DFT results

We ran RPBE+D4 on diffusion of the Si vacancy along the coincidence interface of Pnma NiSi(010) with two sheets of graphene (matched at 4:21 surface cells, rotated by 12.6°, graphene strained by 2.4% and 1%) (remark: the same calculation in r2SCAN missed its lab check; an idealized interface; its dispersion energy is unsure) and found that its energy change on moving the defect from bulk NiSi to the boundary (negative if energetically favourable) is -1.42 eV.
We ran r2SCAN on diffusion of the interstitial H along the (011) twin boundary in MnP-type NiSi (remark: not checked against measurements) and found that its energy change on moving the defect from bulk NiSi to the boundary (negative if energetically favourable) is -0.12 eV.